DFT results

| compound | space group | case | method | remark | result |
|---|---|---|---|---|---|
| ScZr2Zn6 | P6/mmm | - | hybrid DFT (HSE06) | - | electronic density of states near the Fermi level (within about 0.2 eV) 0.463 states/eV per atom |
| Ni3AuZn2 | P4/mmm | (110) surface, 7.9 Å film | AM05 | - | electronic density of states near the Fermi level (within about 0.2 eV) 0.534 states/eV per atom |
| MnRhTe | F-43m | (110) surface plane, 6.4 Å film | r2SCAN+SOC | - | electronic density of states near the Fermi level (within about 0.2 eV) 0.409 states/eV per atom; largest local spin magnetic moment μ_spin 4.086 Bohr magnetons; largest absolute orbital contribution to an atom's magnetic moment 0.036 Bohr magnetons |
| Sc3RhIn3Sn2 | P-62m | (10-10) surface plane, 12.7 Å film | rev-vdW-DF2 | - | electronic density of states near the Fermi level (within about 0.2 eV) 0.550 states/eV per atom |
| Nb2MoTe6 | C2/m | - | DFT (LDA) | doubtful | electronic density of states near the Fermi level (within about 0.2 eV) 0.351 states/eV per atom |
| FeCr2S4 | C2/m | - | hybrid DFT (HSE06) | - | electronic density of states near the Fermi level (within about 0.2 eV) 0.222 states/eV per atom |
| HfNi8 | I4/mmm | (100) surface plane, 7.6 Å film | DFT (r2SCAN) | - | electronic density of states near the Fermi level (within about 0.2 eV) 1.081 states/eV per atom; spin polarization near the Fermi level -60.26 %; largest local spin magnetic moment μ_spin 0.892 Bohr magnetons |
| Hf3RhCu2 | - | thin film exposing the (110) face, about 9 Å thick ({110} on the underlying cubic axes), with Ni for the outermost Cu | DFT (r2SCAN) | - | electronic density of states near the Fermi level (within about 0.2 eV) 0.753 states/eV per atom |
| MgLa2Y | P4mm | (110) surface, 5.2 Å film | r2SCAN+D3(BJ) | - | electronic density of states near the Fermi level (within about 0.2 eV) 1.536 states/eV per atom |
| Ba2SrAg | R3m | - | hybrid DFT (HSE06) | - | electronic density of states near the Fermi level (within about 0.2 eV) 1.073 states/eV per atom; Fermi-surface average of vF 2.619 10⁵ m/s |
| CaPtPdGa2 | P4/nmm | (100) surface, 8.2 Å film | DFT (PBEsol) | - | electronic density of states near the Fermi level (within about 0.2 eV) 0.450 states/eV per atom |
| Ta2Mn | I4/mmm | - | HSE03 | - | electronic density of states near the Fermi level (within about 0.2 eV) 0.294 states/eV per atom; Fermi-surface average of vF 7.434 10⁵ m/s |